First-principles data

compound  space group  case  functional  remark  result
Aurivillius-phase SrBi2Ta2O9  #36  interstitial N, with the pure elements as reservoirs  r2SCAN with HSE06 band edges  a lower state may be missing; not checked against measurements  formation energy ΔEf with the Fermi level at the center of the bandgap 2.67 eV; thermodynamically stable charge state at EF = E_VBM + Eg/2 3 e
uncovered (111) face of aluminum  -  O atom (bonded to N, and to Al of the surface) of intact adsorbed N2O, coverage 0.91 per nm²  r2SCAN+rVV10  at best metastable, as a reacted form is lower  d_O-N 1.31 Å; O(adsorbate)-Al(surface) bond distance 1.91 Å; height along the surface normal, measured from the adsorbate-free slab's topmost heavy atom 2.3 Å
α-cristobalite SiO2(101) with 2.4 OSiMe3 and 2.4 OH per nm²  -  band of the rock of CH3 bonded to Si (mixed with the Si-C stretch of CH3 bonded to Si; the 3rd highest in wavenumber of 3 such; one mode per cell) at the reacting site before the step O-H* + HfCl4 → O-HfCl3* + HCl, 1.6 nm² cell  GGA-PBEsol  such values missed their lab check in r2SCAN+rVV10; one of several forms of this termination  ν̃_harm 672 1/cm
CF2CCHC(CF2)OH(ads) → CF2CCHC(CF2)O(ads) + H(ads) on Al/Cu-terminated θ-CuAl2(101)  -  -  harmonic transition-state theory on RPBE//rev-vdW-DF2  -  log10(k1/s⁻¹), forward step, T = 200 °C 8.0; log10(k1/s⁻¹), forward step, T = 300 °C 8.9; log10(k1/s⁻¹), forward step, T = 400 °C 9.5; log10(k_rev/s⁻¹) at 300 °C, per site at unit coverages 1.2; log10 of the fraction of gas-phase collisions with the surface that lead to reaction at 300 °C -2.9
Ba- and Nb-codoped o-ZrO2 (Pca2₁), Ba at 3.12% and Nb at 6.25% of the cation sublattice  -  stress-free, one quasi-random Zr29Nb2BaO64 cell, uniform polarization reversal through the tetragonal structure  r2SCAN+rVV10  not checked against measurements  ferroelectric switching barrier 37.8 meV per formula unit; ΔE between final and initial polarization states, E_final − E_initial, with dopants kept on their original sites -6.6 meV per formula unit; Ps = ΔP/2 along the c axis 53.6 μC/cm²
O-vacancy defect near the SiO2–4H-SiC(11-20) interface  -  3.2 Å into the amorphous SiO2 from interface 1, total charge 0, reaction: Si-Si + H2 → Si-H + H-Si  HSE  one path at one site in one model; may include a change elsewhere in the stack; not checked against measurements  EIS relative to neutral site + H2(g) 0.11 eV; energy at the top of the minimum-energy path relative to the unreacted neutral site and isolated H2 2.75 eV; EFS relative to neutral site + H2(g) -0.05 eV
arsenic dangling bond with two Ga neighbours and one Al neighbour plus an added F atom, near an Al2O3/GaAs(001) (As-terminated) interface  -  1.0 Å into the GaAs from interface 2, the lower As-terminated (001) face of GaAs against Al2O3  HSE  one site in one model; the site was built around H, so may be tight; a lower structure may be missing; the passivant doesn't stay bonded at the defect; includes a wider rearrangement of the stack; the defect moves or rebonds away from this site; not checked against measurements  passivation reaction energy Er (products minus reactants) using F2 molecules as the reference, with the Fermi level halfway between the GaAs band edges -3.28 eV; passivation energy ΔE_pass with HF as precursor and 1/2 H2 as by-product (negative = exothermic), EF at midgap of GaAs -0.38 eV
TaSi2  #180  vacancy-mediated migration of Cr, on Ta's site, paired with a vacancy of Ta  r²SCAN  this method missed its lab check; an upper bound; a lower path may be missing  activation energy for diffusion with a frozen-in vacancy concentration 5.45 eV
cubic Sc2O3  -  interstitial H, charge -1, C3 symmetry, local vibrational mode: the highest of 2, 2-fold degenerate  PBEsol at r2SCAN's lattice  -  harmonic vibrational frequency (80-site supercell, single k-point) 1211 1/cm
H-Ge(111) surface with each top Ge atom singly terminated  -  etch step (*Ge)GeH3 + HCl(g) → *GeH + GeH3Cl(g) (HCl breaking the last Ge-Ge back bond), 1.25 nm² cell  RPBE//r2SCAN+rVV10  r2SCAN+rVV10 missed its lab check on barriers  ΔE‡ relative to the adsorbed reactants 1.73 eV; E(TS) − E(separated reactants) 1.80 eV; backward activation energy Ea,b (adsorbed products as reference) 1.91 eV; overall Ea (max. rise from any state to a later one, incl. desorption) 1.80 eV
aminated m-HfO2(001) bearing 3.8 μ-NH2 and 3.8 μ-OH per nm²  -  recoil ejection of Hf from the surface, kick along the outward normal to the Hf atom, which has 5 Hf-O and 1 Hf-N bonds to the surface and lies 2.15 Å below the highest atom, 1.06 nm² cell at 0 K, one trajectory after a recoil of 12.29 eV, the departing fragment being the kicked atoms with any ligands that hung on them, less any that have broken away  r2SCAN molecular dynamics  may be off, as the trajectory didn't conserve energy well  surface-normal kinetic energy of the escaping fragment at 206.8 fs 0.81 eV; surface-normal kinetic energy of the escaping fragment at 260.8 fs 0.71 eV; surface-normal kinetic energy of the escaping fragment at 325.3 fs 0.55 eV; surface-normal kinetic energy of the escaping fragment at 394.3 fs 0.68 eV; surface-normal kinetic energy of the escaping fragment at 454.3 fs 0.56 eV; surface-normal kinetic energy of the escaping fragment at 515.8 fs 0.64 eV
a shorted capacitor of tetragonal (P4mm) PbZr0.5Ti0.5O3 (001) between O-ended IrO2(101) electrodes  -  11 cation planes thick, ending in (Zr,Ti)O2, ordered alloy, rutile IrO2 strained to fit the film, abrupt single-domain model  LDA on r2SCAN+rVV10 geometries  the same calculation in r2SCAN+rVV10 missed its lab check; the electrode is strained by up to 5.9%; an electrode reconstructed; includes any change in the interface's bonding  change in electron barrier height on polarisation reversal (pointing away from the electrode minus towards it) 1.05 eV
amorphous Ga2O3  -  O atom (bonded to 3 Ga; 3.10 Å from the defect) at interstitial H (charge +1; as a hydroxyl; nearest metals Ga at 2.4 Å, Ga at 2.5 Å, Ga at 3.0 Å, Ga at 3.1 Å and Ga at 3.2 Å)  HSE06 on r2SCAN geometries  such values missed their lab check; a learned potential made the glass  ¹⁷O quadrupolar coupling constant C_Q 4.51 MHz
uncovered (110) face of tantalum  -  surface Ta atom (bonded to H and 10 Ta, and to F of the adsorbate; level with the adsorbate-free surface's top heavy atom) beside reacted HF (split into F (on Ta) and H (on Ta)), coverage 0.81 per nm²  r2SCAN+rVV10  other products may be lower  d_Ta-H 2.05 Å; Ta-Ta bond length (min) 2.79 Å; largest bond length d(Ta–Ta) 3.30 Å; surface–adsorbate Ta–F bond length 2.23 Å
amorphous ternary oxide containing indium and zinc in a mole ratio of 2 to 1  -  Zn atom (bonded to 4 O; 2.97 Å from the defect) at interstitial H (charge -1; as H on metal; nearest metals In at 1.8 Å, In at 2.1 Å, In at 2.4 Å, Zn at 3.0 Å and Zn at 3.1 Å)  r²SCAN  not checked against measurements; a learned potential made the glass; usually not the lowest form at this charge; without the cell's charged background, about 0.2 eV higher per unit of positive charge; with the core hole its sign may differ  initial-state zinc 1s core-electron binding energy minus its mean value in the film without defects 0.19 eV; Zn 1s binding energy shift in the initial-state approximation, relative to the same atom without the defect 0.01 eV
Σ3 (112) symmetric tilt grain boundary about [1-10] in b.c.c. W  -  pulled along its normal at 0 K with the lateral lattice held, 20-site bicrystal 2.7 Å across at its narrowest with boundaries 13 Å apart, 450 eV cutoff  r²SCAN  not checked against measurements; usually a few % past an instability  theoretical tensile strength from the maximum of the normal stress–strain curve 49.4 GPa
the gas-phase protolysis MoF5I + HI → MoF4I2 + HF  -  -  r2SCAN-D4//ωB97X-D3(BJ)  the same calculation in ωB97M-V missed its lab check on transition metals' reaction enthalpies  molar reaction enthalpy ΔrH at T = 298 K 18.7 kJ/mol
zincblende GaP  #216  Si substituting for Ga adjacent to Si substituting for Ga, charge +1, spin 1/2, about C2v symmetry, nucleus: P with 2 Si at 2.30 to 2.31 Å and 2 Ga at 2.42 Å, 2.3 Å from the atom with the most spin  DD-PBE0 on HSE06 geometries  -  site spin magnetisation (Voronoi-cell integration) 0.124 electrons
amorphous ternary oxide containing indium and zinc in a mole ratio of 5 to 1  -  O atom (bonded to 3 In and 1 Zn; 2.75 Å from the defect) at an O vacancy (charge +2; the missing O was bonded to 2 In and 1 Zn; nearest metals Zn at 2.3 Å, In at 2.3 Å, In at 2.5 Å, Zn at 3.0 Å and Zn at 3.1 Å)  HSE06 on r2SCAN geometries  such values missed their lab check; a learned potential made the glass  ¹⁷O quadrupolar coupling constant C_Q 2.73 MHz
amorphous indium gallium zinc oxide with an atomic ratio of In:Ga:Zn = 1:4:1  -  O atom (neighbours Ga at 1.84 Å (which has 4 O), Ga at 1.96 Å (5 O), In at 2.11 Å (5 O)), defect-free, quenched sample 3  r2SCAN ΔSCF  not checked against measurements; a learned potential made the glass  O 1s core-level binding energy shift relative to the O average in the defect-free film -0.36 eV
Si  #227  interstitial Ca at the perfect screw dislocation, Burgers vector 1/2⟨110⟩, line along ⟨110⟩, core structure: glide set, reconstructed with a double period, one defect per 15.4 Å of line  r²SCAN  -  dNN(Ca), bulk, q = +2 2.58 Å; Löwdin atomic charge on Ca in the bulk (q = +2) 1.78 e
strontium-doped Hf0.5Zr0.5O2 in the polar Pca2_1 phase, Sr on 3.12% of cation sites with compensating V_O on 1.56% of O sites  -  (111) film at +1% biaxial strain, one quasi-random Zr16Hf15SrO63 cell, uniform polarization reversal with oxygen crossing the cation planes, through Pbcm  r2SCAN+rVV10  -  saddle-point volume per cation site 33.58 Å3; calculated Eg (at the transition state) 3.91 eV
clean (100) surface of TiN  -  one impact of a neutral 50 eV Ar atom, incident along the normal, aimed at a point 0.1 Å from the highest Ti atom, on a line that passes 0.10 Å from Ti 0.2 Å below the top and 0.10 Å from N 2.2 Å below the top, slab at 0 K, at the moment of the greatest force on the projectile  r2SCAN molecular dynamics  one trajectory, not a mean  force on the incident particle 100.7 eV/Å; projectile–nearest Ti distance 1.33 Å; signed depth of the projectile from the uppermost host atom (positive downward) -1.01 Å; kinetic energy of the projectile 9.57 eV
additional rhodium atom in the amorphous ZrO2 matrix  -  Fermi level at mid-gap  DD-PBE0 on r2SCAN geometries  not checked against measurements; a learned potential made the glass  q of the most stable charge state 2 e